First-principles data

compound  symmetry  method  onset of strong absorption (10 per μm) [eV]  reflectance at 589 nm [%]  refractive index at 589 nm  extinction coefficient at 589 nm  refractive index at 193 nm  extinction coefficient at 193 nm  observed
monoclinic Sr4SnPbS6  C2  HSE06 hybrid DFT  2.994  21.96  2.764  0.000  1.587  1.530  -
Ge2Mg2Se3Te  Cm  r2SCAN meta-GGA  1.759  49.92  5.031  1.952  1.598  1.969  -
orthorhombic InGaS3  Cmc2_1  HSE06+D3(BJ)  3.720  19.53  2.583  0.000  2.864  1.591  -
orthorhombic Si2N2O (disilicon dinitride oxide)  Cmc2_1  B3LYP  8.562  7.184  1.732  0.000  1.924  0.000  refractive index = 1.74 (sinoite, at 589 nm, least principal value)
rhombohedral ZnSnO3 (zinc metastannate)  R-3c  DFT (PBEsol)  3.155  16.36  2.339  0.192  2.370  0.839  -
monoclinic BiSb3O2S4  Cm  GW (G₀W₀@r2SCAN)  2.375  33.29  3.711  0.240  1.529  2.187  -
SrIn2S4  I422  DD-r2SCANH  4.541  15.16  2.275  0.000  2.459  1.368  -
monoclinic ordered Mg0.4Cd0.3Hg0.3S0.2Se0.8  Pm  HSE06 hybrid DFT  2.738  21.40  2.688  0.278  2.471  1.499  -
monoclinic Cd4ZnHgS6  Cm  HSE12  3.463  18.32  2.497  0.003  2.640  0.930  -
AgZnGaS3  P1  HSEsol  3.708  19.67  2.591  0.070  2.611  1.455  -
orthorhombic strontium zirconate  Pnma  r2SCAN meta-GGA  4.788  12.71  2.108  0.000  2.455  1.055  -
rhombohedral ordered HgSi0.5Ge0.5O3  R-3  HSE06 hybrid DFT  4.544  12.50  2.094  0.000  2.308  0.772  -